Simulation summary

As measured, TiO2 (rutile, P42/mnm) has a mean surface energy of 2.2 J/m² (calorimetry). According to r2SCAN, the (121) surface of TiO2-II (Pbcn) has a surface formation energy of 1.17 J m-2.
According to r2SCAN, the (10-11) surface of Fe8Al18Si5 (R-3) (no spin) has a surface formation energy of 1.47 J m-2.
At the r2SCAN level, chalcopyrite BeSiP2(102) surface shows a surface formation energy of 1.27 J m-2.
At the r2SCAN level, Ni3In2Se2(0001) surface (R-3m, rhombohedral) (spin polarization neglected) shows a surface formation energy of 0.46 J m-2.